Simulation summary

HSE06 hybrid DFT predicts that In4BP4As (space group I-4m2, No. 119) (1 GPa) has a volume per atom of 23 A^3/atom.
r2SCAN+SOC gives Ga2AuMgBa (space group Imm2, No. 44) a volume per atom of 24 A^3/atom.